Computed values

Formula, System, Functional, Remark, O K-edge XAS peak cross-section (1st of 3 peaks) [Mb], "O K-edge XANES peak height (absolute cross section, 2nd of 3 peaks) [Mb]", Oxygen K-edge X-ray absorption cross section at peak 3 of 3 [Mb]
reduced-density amorphous InGaZnO4 (ρ = 4.75 g cm⁻³), "O atom (of a hydroxyl; neighbours Zn at 2.05 Å (which has 4 O), In at 2.10 Å (5 O), Zn at 2.10 Å (4 O); H at 1.042 Å; 1.04 Å from the defect) at interstitial H (charge +1; as a hydroxyl; nearest metals Zn at 2.5 Å, In at 2.6 Å, Ga at 2.6 Å, Zn at 2.6 Å and Zn at 2.8 Å), broadening width 1 eV, energies corrected to reproduce the experimental peak in ZnO", r²SCAN with a full core hole, not checked against measurements; a learned potential made the glass; includes a lasting rearrangement of the glass, 0.70, 0.79, 1.63